Computed values

We ran DFT (r2SCAN) on a Si dangling bond (backed by three O) with added OH near the interface of SiO2 on Si0.75Ge0.25(001) strained to Si (3.6 Å into the amorphous SiO2 from interface 2) (remark: one site in one model; shallow levels aren't counted; a lower structure may be missing) and found that its stable charge across the gap of Si0.75Ge0.25 is 0.00 e.